Computed values

We ran rVV10 on ordered GeS0.25Se0.75 (No. 6) (+3.6% uniaxial strain parallel to [100]) and found that its distance from Se to its farthest first-shell neighbor is 2.639 Å and its mean lateral strain ε_lat is -1.040 %.
We ran SevenNet-0 (machine-learned potential) on ordered Pd2Ge0.5Si0.5 (No. 31) (remark: without LO-TO splitting) and found that its highest Γ-point phonon frequency is 310 cm^-1.